formula & system & functional & remark & result \\
\hline
SiO$_{2}$/GaN stack with interfaces on the polar GaN faces & O vacancy (charge 0; 0.7 Å into the amorphous SiO2 from the interface at the Ga face (0001) of GaN; nearest its centre are Si at 1.7 Å, Ga at 1.8 Å and O at 2.3 Å) in a stack & PBEsol on HSE06 geometries & atoms' shifts narrowly missed their lab check; one small model of the interface & initial-state contribution to the defect-induced Si 2p binding-energy shift of an atom 1.7 Å from the defect's center -0.14 eV; initial-state contribution to the defect-induced Ga 2p binding-energy shift of an atom 1.8 Å from the defect's center -0.50 eV; initial-state contribution to the defect-induced O 1s binding-energy shift of an atom 2.3 Å from the defect's center 0.13 eV; initial-state contribution to the defect-induced N 1s binding-energy shift of an atom 2.4 Å from the defect's center 0.32 eV; initial-state contribution to the defect-induced Ga 2p binding-energy shift of an atom 2.5 Å from the defect's center 0.34 eV; initial-state contribution to the defect-induced O 1s binding-energy shift of an atom 2.7 Å from the defect's center 0.05 eV \\
monoclinic hafnium oxide & nitrogen-tantalum pair ($\mathrm{N_{i}}$–$\mathrm{Ta_{Hf}}$), charge -3, spin 1/2, about C1 symmetry, nucleus: Hf with 7 O at 2.04 to 2.24 Å, 3.48 Å from the atom with the most spin & DD-PBE0 on HSE06 geometries & hardly checked against measurements for such a metal; the isotropic part lacks core polarization & A$_{iso}$(¹⁷⁷Hf) 10.2 MHz; ¹⁷⁷Hf anisotropic hyperfine parameter b (A∥ = a + 2b) -0.29 MHz \\
amorphous 1:1:2 indium-gallium-zinc oxide & O atom (bonded to 1 In, 1 Ga and 1 Zn; 3.62 Å from the defect) at an O vacancy holding one H (charge -1; as H on metal; the missing O was bonded to 1 In, 1 Ga and 2 Zn; nearest metals In at 1.7 Å, Zn at 2.1 Å, Zn at 2.2 Å, Ga at 2.6 Å and Ga at 3.5 Å) & r2SCAN & such values missed their lab check; a learned potential made the glass; metals trap two of the electrons, and in HSE06 such forms are almost never as stable as charge +1 & ¹⁷O C_Q 3.72 MHz; asymmetry parameter of the nuclear quadrupole interaction 0.58 \\
clean Si(001)-(2×1) surface & band of the wag of SiH2 bonded to C and Ge (mixed with the rock of CH3 bonded to Si; Si-C stretch of CH3 bonded to Si; one mode per cell) at the reacting site after the step SiH3CH3(g) → SiH2CH3* + H* (at the two atoms of one dimer (bare Si and bare Ge)), cell area 2.4 nm² & PBEsol & the product may have lower forms & harmonic vibrational frequency 636 cm-1 \\